We ran r2SCAN+U on Bi1 F8 Mn1 [#65] and found that its net magnetic moment μ is 0.00 μB per atom.

When Au3 Ca1 Mn4 O12 [#204] is calculated with r2SCAN+U, the net magnetic moment μ is 0.75 μB per atom.

We ran r2SCAN+rVV10 on potassium metaborate [#167] and found that its net magnetic moment μ is 0.00 μB per atom.

When D019 yttrium trialuminide [#194] is calculated with r2SCAN, the net magnetic moment μ is 0.00 μB per atom.

We ran r2SCAN on La4 N2 Se3 [#15] and found that its net magnetic moment μ is 0.00 μB per atom.

We ran PBE on Al1 Li2 Zn1 [#216] and found that its net magnetic moment μ is 0.00 μB per atom.

We ran r2SCAN+rVV10 on B32 O27 S14 [#1] and found that its net magnetic moment μ is 0.00 μB per atom.

We ran PBE on Br1 Cu1 La2 Os2 [#164] and found that its net magnetic moment μ is 0.00 μB per atom.